GdCdGa (space group P-62m) by r2SCAN meta-GGA → occupation n_4s per Ga atom 1.3, band center ε_4s − EF of occupied Ga states -6.46 eV, occupation n_4p per Ga atom 2.9, band center ε_4p − EF of occupied Ga states -2.15 eV
KH2SCl (space group No. 51) by r2SCAN+rVV10 → occupation n_3p per K atom 6.0, normalized first moment of the occupied K 3p projected density of states about the VBM -11.68 eV, occupation n_1s per H atom 0.6, normalized first moment of the occupied H 1s projected density of states about the VBM -4.70 eV, occupation n_3p per S atom 4.5, occupation n_3p per Cl atom 5.8